Simulation summary

rhombohedral Mg7S5SeTe (R3m, No. 160) by DFT (r2SCAN) => density 3.338 g/cm³, mean distance to the nearest neighbour 2.654 Å, lattice constant a 3.778 Å, lattice constant c 64.84 Å, mean distance from the Mg site to its 6 nearest neighbours 2.674 Å
trigonal Mg3Pd4Cd2 (P-3m1, No. 164) by MACE-MPA-0 (machine-learned potential) => lowest optical phonon at the zone centre (negative if imaginary) 47.41 cm⁻¹
trigonal Cr4Zn2CAs (P-3m1, No. 164) by DFT (PBEsol) => elastic constant C13 126.2 GPa, elastic constant C33 318.1 GPa, elastic constant C44 96.03 GPa, largest spin moment on one atom 0.307 μB, Poisson's ratio (Hill average) 0.273, longitudinal speed of sound in a polycrystal 6.340 km/s
V3Co (Pm-3n), +2% biaxial strain in the (110) plane by HISS => volume 12 Å³ per atom
rhombohedral Sc2NiAlO6 (R3, No. 146) by r2SCAN+rVV10 => density of states within about 0.2 eV of the Fermi level 0.406 states/eV per atom, spin polarisation near the Fermi level 100 %, largest spin moment on one atom 0.979 μB
C6H18Si2Te (C2/c) by r2SCAN+rVV10 => hole mass (harmonic mean over directions) 3.141 m_e
GaB3N2P2, two-dimensional structure, in-plane uniaxial ε = -2%, ⊥ shortest lattice translation by DFT (r2SCAN) => ionization energy 5.4 eV
trigonal RbLiGeF6 (P312, No. 149) by DFT (r2SCAN) (remark: doubtful) => hole mass (harmonic mean over directions) 7.917 m_e